First-principles data

[PBE+U] Co2VMoO8 (space group C2/m): formation energy per atom = -1.70 eV atom⁻¹